{"compound": "α-alumina", "system": "(C_O + N_O) complex, charge-state-specific ground-state geometry", "method": "DFT (r2SCAN)", "remark": "the supercell may bias an open shell's anisotropy; not checked against measurements", "lowest principal value of the force dipole tensor at defect charge q = 0 (positive when it dilates the crystal) [eV]": 0.2, "intermediate eigenvalue of the elastic dipole tensor in charge state 0 (positive for lattice expansion) [eV]": 11.6, "elastic dipole tensor, max. principal value (q = 0, > 0 for expansion) [eV]": 20.3}